DFT results

the Σ35 (513)[11-2] symmetric tilt grain boundary in rock-salt ZrN was studied in DFT-r2SCAN (remark: not checked against measurements), where its separation work equals 2.70 J m⁻².
the gas-phase ion-pair formation e⁻ + SiH3CH2SiH2Me → SiH3CHSiH2CH3⁺ (rearranged) + H⁻ + e⁻ (parent molecule: 1,3-disilabutane) was studied in r²SCAN-D4//ωB97X-D3(BJ) (remark: not checked against measurements), where its minimum energy thermochemically required for the reaction at 0 K equals 9.36 eV.